Simulation summary

amorphous In-Ga-Zn oxide (In:Ga:Zn = 1:2:1), Zn atom (bonded to 3 O and 1 H; to 4 O without the defect; 1.73 Å from the defect) at an O vacancy holding one H (charge -1; as H on metal; the missing O was bonded to 1 In and 2 Zn; nearest metals Zn at 1.7 Å, Zn at 1.9 Å, In at 2.3 Å, Ga at 3.3 Å and Ga at 3.7 Å) | r2SCAN (remark: not checked against measurements; a learned potential made the glass; metals trap two of the electrons, and in HSE06 such forms are almost never as stable as charge +1; without the cell's charged background, about 0.2 eV higher per unit of positive charge; with the core hole its sign may differ) | initial-state Zn 1s binding-energy shift (relative to its element's mean in the defect-free film) 0.98 eV | initial-state Zn 1s binding-energy shift (relative to the same atom without the defect) 0.98 eV
amorphous gallium-zinc oxide (1:5 Ga:Zn), Zn atom (bonded to 4 O; 3.30 Å from the defect) at interstitial H (charge +1; as a hydroxyl; nearest metals Ga at 2.5 Å, Zn at 2.6 Å, Zn at 2.9 Å, Zn at 2.9 Å and Zn at 3.0 Å) | r2SCAN (remark: not checked against measurements; a learned potential made the glass; without the cell's charged background, about 0.2 eV higher per unit of positive charge; with the core hole its sign may differ) | initial-state Zn 1s binding-energy shift (relative to its element's mean in the defect-free film) -0.17 eV | initial-state Zn 1s binding-energy shift (relative to the same atom without the defect) 0.08 eV
amorphous In-Ga-Zn oxide (In:Ga:Zn = 4:1:1), Zn atom (bonded to 4 O; to 5 O without the defect; 3.96 Å from the defect) at an O vacancy (charge +2; the missing O was bonded to 2 In and 1 Ga; nearest metals In at 2.0 Å, Ga at 2.1 Å, In at 2.7 Å, Zn at 3.1 Å and Ga at 3.1 Å) | r2SCAN (remark: not checked against measurements; a learned potential made the glass; without the cell's charged background, about 0.2 eV higher per unit of positive charge; with the core hole its sign may differ) | initial-state Zn 1s binding-energy shift (relative to its element's mean in the defect-free film) 0.03 eV | initial-state Zn 1s binding-energy shift (relative to the same atom without the defect) 0.13 eV
amorphous In-Ga-Zn oxide (In:Ga:Zn = 2:1:3), Zn atom (bonded to 4 O and 1 H; to 4 O without the defect; 1.97 Å from the defect) at an O vacancy with one H 2.2 Å away (charge -1; as H on metal; the missing O was bonded to 1 Ga and 2 Zn; the metals nearest to the vacant site are In at 1.6 Å, In at 1.8 Å, Ga at 2.5 Å, Zn at 2.6 Å and Zn at 3.2 Å) | r2SCAN (remark: not checked against measurements; a learned potential made the glass; the structure isn't a minimum in HSE06; metals trap two of the electrons, and in HSE06 such forms are almost never as stable as charge +1; includes a lasting rearrangement of the glass; without the cell's charged background, about 0.2 eV higher per unit of positive charge; with the core hole its sign may differ) | initial-state Zn 1s binding-energy shift (relative to its element's mean in the defect-free film) 0.27 eV | initial-state Zn 1s binding-energy shift (relative to the same atom without the defect) 0.47 eV
a-InGaZnO (In:Ga:Zn = 5:1:6), Zn atom (bonded to 4 O; 3.68 Å from the defect) at an O vacancy (charge 0; the missing O was bonded to 4 Zn; nearest metals Zn at 1.6 Å, Zn at 1.6 Å, Zn at 1.7 Å, Zn at 2.1 Å and Ga at 3.5 Å) | r2SCAN (remark: not checked against measurements; a learned potential made the glass; with the core hole its sign may differ) | initial-state Zn 1s binding-energy shift (relative to its element's mean in the defect-free film) 0.02 eV | initial-state Zn 1s binding-energy shift (relative to the same atom without the defect) -0.17 eV
amorphous indium-zinc oxide (1:2 In:Zn), Zn atom (bonded to 4 O; 3.11 Å from the defect) at interstitial H (charge +1; as a hydroxyl; nearest metals Zn at 2.2 Å, In at 2.5 Å, In at 2.7 Å, Zn at 2.8 Å and Zn at 2.9 Å) | r2SCAN (remark: not checked against measurements; a learned potential made the glass; without the cell's charged background, about 0.2 eV higher per unit of positive charge; with the core hole its sign may differ) | initial-state Zn 1s binding-energy shift (relative to its element's mean in the defect-free film) -0.25 eV | initial-state Zn 1s binding-energy shift (relative to the same atom without the defect) -0.07 eV
amorphous indium-zinc oxide (1:3 In:Zn), Zn atom (neighbours O at 1.95, 1.99, 2.03 and 2.05 Å; nearest metal Zn at 2.94 Å; 2.12 Å from the defect) at an O vacancy (charge +2; the missing O was bonded to 1 In and 4 Zn; nearest metals Zn at 2.0 Å, Zn at 2.1 Å, Zn at 2.3 Å, In at 2.4 Å and Zn at 3.0 Å) | r2SCAN (remark: not checked against measurements; a learned potential made the glass; includes a lasting rearrangement of the glass; without the cell's charged background, about 0.2 eV higher per unit of positive charge; with the core hole its sign may differ) | initial-state Zn 1s binding-energy shift (relative to its element's mean in the defect-free film) 0.34 eV | initial-state Zn 1s binding-energy shift (relative to the same atom without the defect) 0.63 eV
a-InGaZnO (In:Ga:Zn = 1:3:6), Zn atom (bonded to 4 O and 1 H; to 4 O without the defect; 2.00 Å from the defect) at interstitial H (charge -1; as H on metal; nearest metals Zn at 1.7 Å, Zn at 1.9 Å, Zn at 2.0 Å, Zn at 3.1 Å and Zn at 3.4 Å) | r2SCAN (remark: not checked against measurements; a learned potential made the glass; usually not the lowest form at this charge; includes a lasting rearrangement of the glass; without the cell's charged background, about 0.2 eV higher per unit of positive charge; with the core hole its sign may differ) | initial-state Zn 1s binding-energy shift (relative to its element's mean in the defect-free film) 0.02 eV | initial-state Zn 1s binding-energy shift (relative to the same atom without the defect) 0.37 eV
amorphous In-Zn oxide (In:Zn = 1:5), Zn atom (neighbours O at 1.81, 1.90 and 1.94 Å; nearest metal Zn at 2.70 Å; 2.26 Å from the defect) at interstitial H (charge +1; as a hydroxyl; nearest metals Zn at 2.3 Å, Zn at 2.4 Å, Zn at 2.6 Å, Zn at 2.7 Å and Zn at 2.8 Å) | r2SCAN (remark: not checked against measurements; a learned potential made the glass; includes a lasting rearrangement of the glass; without the cell's charged background, about 0.2 eV higher per unit of positive charge; with the core hole its sign may differ) | initial-state Zn 1s binding-energy shift (relative to its element's mean in the defect-free film) 0.62 eV | initial-state Zn 1s binding-energy shift (relative to the same atom without the defect) 0.81 eV
amorphous Ga-Zn oxide (Ga:Zn = 2:1), Zn atom (bonded to 4 O; 3.34 Å from the defect) at interstitial H (charge +1; as a hydroxyl; nearest metals Ga at 2.4 Å, Zn at 2.5 Å, Ga at 2.5 Å, Ga at 2.6 Å and Zn at 3.3 Å) | r2SCAN (remark: not checked against measurements; a learned potential made the glass; without the cell's charged background, about 0.2 eV higher per unit of positive charge; with the core hole its sign may differ) | initial-state Zn 1s binding-energy shift (relative to its element's mean in the defect-free film) 0.06 eV | initial-state Zn 1s binding-energy shift (relative to the same atom without the defect) 0.22 eV
amorphous gallium-zinc oxide (1:2 Ga:Zn), Zn atom (bonded to 4 O and 1 H; to 4 O without the defect; 1.82 Å from the defect) at an O vacancy holding one H (charge -1; as H on metal; the missing O was bonded to 4 Zn; nearest metals Zn at 1.8 Å, Zn at 1.8 Å, Zn at 2.0 Å, Zn at 2.2 Å and Ga at 3.1 Å) | r2SCAN (remark: not checked against measurements; a learned potential made the glass; it may ionize in a larger cell; metals trap two of the electrons, and in HSE06 such forms are almost never as stable as charge +1; without the cell's charged background, about 0.2 eV higher per unit of positive charge; with the core hole its sign may differ) | initial-state Zn 1s binding-energy shift (relative to its element's mean in the defect-free film) 0.27 eV | initial-state Zn 1s binding-energy shift (relative to the same atom without the defect) -0.16 eV
amorphous In-Zn oxide (In:Zn = 1:1), Zn atom (neighbours O at 1.90, 1.94, 2.03 and 2.18 Å; nearest metal In at 2.77 Å; 2.93 Å from the defect) at interstitial H (charge +1; as a hydroxyl; nearest metals Zn at 2.5 Å, Zn at 2.5 Å, Zn at 2.5 Å, In at 2.7 Å and In at 2.8 Å) | r2SCAN (remark: not checked against measurements; a learned potential made the glass; includes a lasting rearrangement of the glass; without the cell's charged background, about 0.2 eV higher per unit of positive charge; with the core hole its sign may differ) | initial-state Zn 1s binding-energy shift (relative to its element's mean in the defect-free film) 0.95 eV | initial-state Zn 1s binding-energy shift (relative to the same atom without the defect) 0.72 eV